{"compound": "cubic In₂O₃", "system": "In-site Sn (SnIn), indium site of S₆ point symmetry, charge q = +1, scattering from mobile carriers omitted, [defect] = 1 × 10²⁶ m⁻³", "method": "HSE06 (partly with r²SCAN force constants) + T-matrix and Boltzmann transport", "remark": "the same calculation in r2SCAN missed its lab check on dopants that give free carriers", "⟨τ_ph-def⁻¹⟩ at 0.5 THz (mass difference only) [ns⁻¹]": 1.7e-05, "⟨τ_ph-def⁻¹⟩ at 1 THz (mass difference only) [ns⁻¹]": 0.00028, "⟨τ_ph-def⁻¹⟩ at 1.5 THz (mass difference only) [ns⁻¹]": 0.0016, "⟨τ_ph-def⁻¹⟩ at 2 THz (mass difference only) [ns⁻¹]": 0.0062, "⟨τ_ph-def⁻¹⟩ at 3 THz (mass difference only) [ns⁻¹]": 0.11, "⟨τ_ph-def⁻¹⟩ at 4 THz (mass difference only) [ns⁻¹]": 0.11}
{"compound": "amorphous SiO₂ with 4.1 OH/nm²", "system": "bis(ethylcyclopentadienyl)ruthenium adsorbed on a full inhibitor layer of methanesulfonic acid (bound by MeSO3H + OH* → CH3SO3* + H2O; 3.4 per nm²), less one molecule per cell,, 1.45 nm² surface unit cell", "method": "r²SCAN+rVV10", "remark": "not checked against measurements; one patch of a glass that a learned potential made; the slab has a lower form", "adsorption energy of the intact molecule, negative when bound [eV]": -0.87}